Q: What does r2SCAN give for a neutral N monovacancy (VN) (site 1 of 4) in triclinic SiGe₃N₄O₂ [P1, triclinic] (30-atom cell, from the pure elements) (remark: doubtful: it includes the strain energy of another functional's geometry)?
A: The defect formation enthalpy ΔHf is 4.0 eV.